First-principles data

O₈PdSn₂Sr₂ in C2/m, #12 | DFT (r2SCAN) | field gradient Vzz (Sr) -6.65 ×10²¹ V/m² | field gradient's asymmetry (Sr) 0.10 | quadrupole coupling size (Sr) 49.0 MHz | highest NQR line (Sr) 8.17 MHz | field gradient Vzz (Sn) 9.83 ×10²¹ V/m² | field gradient's asymmetry (Sn) 0.50
C10H8Br2CdN2 in C2/c | r²SCAN+rVV10 | field gradient Vzz (N) -7.51 ×10²¹ V/m² | field gradient's asymmetry (N) 0.15 | quadrupole coupling size (N) 3.71 MHz | highest NQR line (N) 2.92 MHz | field gradient Vzz (Cd) 8.70 ×10²¹ V/m² | field gradient's asymmetry (Cd) 0.54